Calculated properties

- K₂CaTa₂O₇ (space group I4/mmm): r2SCAN shifted to the HSE06 gap refractive index at 589 nm (E ⊥ c) 1.95, index of refraction for c-polarized light (589 nm) 2.01
- Rb2MoBr5Cl (space group Fmm2): r2SCAN+U+rVV10 shifted to the HSE06 gap calculated E_onset − Eg 0.19 eV, direct optical absorption onset E_onset at 10 μm⁻¹ 3.84 eV, absorption coefficient at 589 nm from direct transitions 6.4 per μm, maximum theoretical PV efficiency for a 0.5-micrometer-thick absorber (direct absorption only) 27.9 %
- BiInSe₂ (space group C2/m): r2SCAN+rVV10 single-crystal elastic constant C46 -3.5 GPa
- Ta₃VW₆ (space group P2₁/m): r2SCAN mean atomic volume 16.1 Å3/atom